Simulation summary

crystal, case, theory, remark, result
the reactant complex of the gas-phase reaction HfCp2Cl2 + Si(OH)2(OSiH3)2 → Hf(OSi(OH)(OSiH3)2)Cp2Cl + HCl, singlet; second reactant: a molecular model of a geminal silanol; surface modeled: silica, PW6B95-D3(BJ)//ωB97X-D3(BJ), not checked against measurements, H − H(separated reactants) at 298 K -43.4 kJ/mol
"bare cubic TaN(100), distorted", "surface Ta atom (bonded to 5 N, and to F of the adsorbate; 0.6 Å below the adsorbate-free surface's top heavy atom; one of 4 alike) beside intact adsorbed MoF6, coverage 0.65 per nm²", r²SCAN+rVV10, "the thin slab distorts; the surface is metastable, as it has a lower form; at best metastable, as a reacted form is lower", Ta-N bond length (min) 2.17 angstrom; longest Ta–N bond length 2.31 angstrom; Ta–F bond length to the adsorbate 2.06 angstrom